Calculated properties

Calculations on BaSrHf3S8 (Cm) with DD-r2SCANH yield a calculated minimum direct band gap of 3.240 eV.
With hybrid DFT (HSE06), we obtain for Sr2RuGa (R3m) a volume of 33.1 Å³ per atom.
Calculations on SrPbCu2O2S2 (P3m1) with r2SCAN+rVV10 yield a density of states within about 0.2 eV of the Fermi energy of 0.730 states/eV per atom.
Calculations on CoPt2NiSi2 (R3m) (-0.75% biaxial strain in the (0001) plane) with SCAN+rVV10 yield a volume of 13.2 Å³ per atom.
With BEEF-vdW, we obtain for Ti3Cu (Pm-3n) (remark: doubtful: the average over energy may be far from the value at the Fermi level itself, and can even change the other way) a density of states within about 0.2 eV of the Fermi energy of 1.368 states/eV per atom.
Calculations on PtGe (P4/nmm) with hybrid DFT (HSE06) yield a density of states within about 0.2 eV of the Fermi energy of 0.115 states/eV per atom.
Calculations on Ti5Au (Cmmm) with r2SCAN+SOC yield a volume of 16.9 Å³ per atom.
With r2SCAN+rVV10, we obtain for Sc6Ag4AlIn (I4/mmm) a volume of 20.0 Å³ per atom.